Compound  Space group  Theory  Maximum phonon energy [meV]
orthorhombic Al$_{5}$Pt$_{2}$Ba  Immm  r²SCAN  57